With r2SCAN + spin-orbit coupling, we obtain for electrons in CsSnF3 [Pnma] a Seebeck coefficient (1e+18 cm⁻³ doping, 300 K) of -622 uV/K, a Seebeck coefficient (1e+19 cm⁻³ doping, 300 K) of -424 uV/K, a Seebeck coefficient (1e+20 cm⁻³ doping, 300 K) of -232 uV/K and a Seebeck coefficient (1e+21 cm⁻³ doping, 300 K) of -82 uV/K.
With r2SCAN+U, we obtain for RuMnO<sub>4</sub> [I4<sub>1</sub>md, No. 109] an atomic volume of 10.1 Å³ per atom.
Calculations on CuK<sub>6</sub>Si<sub>2</sub>O<sub>8</sub> [P-1, No. 2] with DFT (r2SCAN) yield a K root mean square displacement (1D RMSD) at 298 K of 0.134 Å, a Cu root mean square displacement (1D RMSD) at 298 K of 0.095 Å, a Si root mean square displacement (1D RMSD) at 298 K of 0.091 Å and an O root mean square displacement (1D RMSD) at 298 K of 0.117 Å.
With r2SCAN+U and HSE06, we obtain for chromium(III) arsenate [Cmmm, No. 65] a maximum polar-mode LO frequency ω<sub>LO</sub> of 867 cm^-1.